At the PBE+D3(BJ) level, Ga2 S1 Se1 in P3m1, #156 (-1.5% equibiaxial strain in (0001)) shows a calculated direct band gap of 1.471 eV.
According to HSE06@PBE, Ga7AlSb8 in Pmm2 (-2.4% biaxial strain in the (001) plane) has a calculated direct band gap of 0.921 eV.
At the DFT-PBE level, C1 Ge2 Mn2 Y1 in P4/mmm, #123 shows a total magnetic moment per atom of 0.23 μB/atom.
At the DFT-PBEsol level, B2 Fe1 Ni1 in Amm2, #38 (+2% [010] uniaxial strain) shows a near-Fermi-level density of states (DOS, window half-width ≈ 0.2 eV) of 0.442 states/eV per atom, a mean Fermi speed of 3.104 10⁵ m/s, a spin polarisation in the vicinity of the Fermi level of 5.40 %, a maximum spin magnetic moment on a single atom of 0.992 μ_B, a strain-induced change in total energy of 2.270 meV atom⁻¹ and a uniaxial stress σ (positive in tension) of 4.675 GPa.
At the DFT-r2SCAN level, CsCl-type CoAl (keeping the CoFe lattice) shows a total magnetic moment per atom of 0.06 μB/atom.
According to DFT-r2SCAN, SnReSe4 in P2/m has a near-Fermi-level density of states (DOS, window half-width ≈ 0.2 eV) of 0.415 states/eV per atom, a spin polarisation in the vicinity of the Fermi level of 17.52 % and a maximum spin magnetic moment on a single atom of 1.479 μ_B.
According to optB88-vdW, Lu in P63/mmc, #194 (+3% equibiaxial strain in (0001)) has a calculated electronic band gap of 0.00 eV. Measurements on unstrained Lu (P63/mmc) find a band gap of 0 eV (a metal, no gap).
At the SevenNet-0+D3(BJ) (machine-learned potential) level, Au2 S1 in Pn-3m, #224 (pressure: 1.5 GPa) (remark: without LO-TO splitting) shows a highest-frequency Γ mode without LO–TO splitting of 397 cm^-1.
According to SevenNet-l3i5 (machine-learned potential), Ge1 Si7 in Cm, #8 has an average volume per atom of 20.8 Å^3/atom.
At the MACE-MPA-0 (machine-learned potential) level, Ge1 Si11 in Pmm2, #25 shows an average volume per atom of 20.7 Å^3/atom.
At the DFT-PBEsol level, BaPbTi2O6 in Amm2 (-1.5% biaxial strain in the (001) plane) shows a strain-induced change in total energy of 6.607 meV atom⁻¹ and a direction-averaged in-plane stress σ_ip (positive for tension) of -5.433 GPa.
According to DFT-PBEsol, L10 PdPt (remark: without LO-TO splitting) has a highest-frequency Γ mode without LO–TO splitting of 215 cm^-1.